Calculated properties

NiAu₃In in I4mm, #107, -2% equibiaxial strain in (100) by DFT-PBEsol → volume 16.5 Å³/atom
Sr2Ga2Bi in Cmmm, +1% biaxial strain in the (001) plane by DFT-PBEsol → volume 28.7 Å³/atom
KYNb2O6 in I-42m by DFT (r2SCAN) → volume 12.6 Å³/atom
PdPt4 in C2/m, +1% uniaxial strain along [010] by SevenNet-l3i5 (machine-learned potential) → volume 15.7 Å³/atom
GaSF in P3m1, #156, at 2 GPa by rVV10 → volume 18.8 Å³/atom
NbSeS in R3̄m, #166 by rev-vdW-DF2 → volume 20.8 Å³/atom
Hf₂Zr₄RuSn₂ in Amm2, #38 by DFT (r2SCAN) → volume 21.6 Å³/atom
Li2IrBr2Cl4 in P-1 by r2SCAN+D3(BJ) → volume 21.4 Å³/atom